r2SCAN+D3(BJ) run on AsBGaN (P-6m2), at 1.5 GPa finished: mean atomic volume = 15.3 Å3/atom